Simulation summary

## substitutional chlorine impurity (Cl_O) in amorphous In-Ga-Zn-O of composition In:Ga:Zn = 1:3:6, at an O site originally bonded to Ga at 1.85 Å, Zn at 1.96 Å, Zn at 2.05 Å, In at 2.63 Å
HSE06 results
remark: a learned potential made the glass; not checked against measurements; one site in one model
reaction energy ΔE for V_O (charge 0) + ½Cl2 → filled site (charge +1) with E_F at the conduction band minimum (negative if favourable): -1.78 eV
reaction energy ΔE for V_O (charge +2) + ½Cl2 → filled site (charge +1) with E_F at the conduction band minimum (negative if favourable): -1.76 eV

## N on O's site in amorphous In-Ga-Zn oxide (In:Ga:Zn = 2:3:1), at an O site originally bonded to Ga at 1.91 Å, Zn at 1.95 Å, Zn at 1.98 Å, In at 2.20 Å
HISS results
remark: a learned potential made the glass; not checked against measurements, and a related check on crystals missed; one site in one model
reaction energy ΔE for V_O (charge 0) + ½N2 → filled site (charge -1) with E_F at the conduction band minimum (negative if favourable): -0.69 eV
reaction energy ΔE for V_O (charge +2) + ½N2 → filled site (charge -1) with E_F at the conduction band minimum (negative if favourable): -2.82 eV

## N_O in a-InGaZnO4, at an O site originally bonded to Zn at 1.91 Å, In at 2.09 Å, In at 2.18 Å, In at 2.27 Å
r2SCAN results
remark: a learned potential made the glass; not checked against measurements, and a related check on crystals missed; one site in one model
reaction energy ΔE for V_O (charge 0) + ½N2 → filled site (charge -1) with E_F at the conduction band minimum (negative if favourable): 0.23 eV
reaction energy ΔE for V_O (charge +2) + ½N2 → filled site (charge -1) with E_F at the conduction band minimum (negative if favourable): -0.60 eV

## F on O's site in amorphous In-Ga-Zn oxide (In:Ga:Zn = 3:2:1), at an O site originally bonded to Ga at 1.88 Å, Zn at 1.98 Å, In at 2.36 Å, In at 2.58 Å
HSE06 (relaxed in HSE06) results
remark: a learned potential made the glass; not checked against measurements; one site in one model
reaction energy ΔE for V_O (charge 0) + ½F2 → filled site (charge +1) with E_F at the conduction band minimum (negative if favourable): -4.82 eV
reaction energy ΔE for V_O (charge +2) + ½F2 → filled site (charge +1) with E_F at the conduction band minimum (negative if favourable): -4.90 eV

## N on O's site in amorphous In-Zn oxide (In:Zn = 1:3), at an O site originally bonded to Zn at 1.95 Å, Zn at 1.98 Å, Zn at 2.01 Å, In at 2.22 Å
r2SCAN results
remark: a learned potential made the glass; not checked against measurements, and a related check on crystals missed; one site in one model
reaction energy ΔE for V_O (charge 0) + ½N2 → filled site (charge -1) with E_F at the conduction band minimum (negative if favourable): -0.31 eV
reaction energy ΔE for V_O (charge +2) + ½N2 → filled site (charge -1) with E_F at the conduction band minimum (negative if favourable): -0.78 eV

## substitutional nitrogen impurity (N_O) in amorphous In-Ga-Zn-O of composition In:Ga:Zn = 1:2:1, at an O site originally bonded to Ga at 1.84 Å, Ga at 1.93 Å, In at 2.10 Å, Zn at 2.30 Å
HSE06 (relaxed in HSE06) results
remark: a learned potential made the glass; not checked against measurements, and a related check on crystals missed; one site in one model
reaction energy ΔE for V_O (charge 0) + ½N2 → filled site (charge -1) with E_F at the conduction band minimum (negative if favourable): -0.16 eV
reaction energy ΔE for V_O (charge +2) + ½N2 → filled site (charge -1) with E_F at the conduction band minimum (negative if favourable): -0.96 eV

## F dopant at the O site of amorphous In-Ga-O with cation ratio In:Ga = 1:5, at an O site originally bonded to Ga at 1.91 Å, Ga at 2.06 Å, Ga at 2.07 Å, In at 2.33 Å
DD-PBE0 results
remark: a learned potential made the glass; not checked against measurements; one site in one model
reaction energy ΔE for V_O (charge 0) + ½F2 → filled site (charge +1) with E_F at the conduction band minimum (negative if favourable): -4.00 eV
reaction energy ΔE for V_O (charge +2) + ½F2 → filled site (charge +1) with E_F at the conduction band minimum (negative if favourable): -5.33 eV

## N on O's site in amorphous In-Ga oxide (In:Ga = 1:2), at an O site originally bonded to Ga at 1.82 Å, In at 2.10 Å, In at 2.21 Å
HSE06 (relaxed in HSE06) results
remark: a learned potential made the glass; not checked against measurements, and a related check on crystals missed; one site in one model
reaction energy ΔE for V_O (charge 0) + ½N2 → filled site (charge -1) with E_F at the conduction band minimum (negative if favourable): 0.24 eV
reaction energy ΔE for V_O (charge +2) + ½N2 → filled site (charge -1) with E_F at the conduction band minimum (negative if favourable): -0.48 eV